First-principles data

Calculations on the transition state of the gas-phase protolysis WH2Cp2 + HN(CH3)2 → WH(N(CH3)2)Cp2 + H2 (singlet path) with ωB97X-D3(BJ) yield a W-H distance (breaking bond) of 2.52 Å, a W-H Mayer bond order (breaking bond) of 0.59, a H-N distance (breaking bond) of 1.09 Å, a H-N Mayer bond order (breaking bond) of 0.72, a W-N distance (forming bond) of 2.25 Å and a W-N Mayer bond order (forming bond) of 0.43.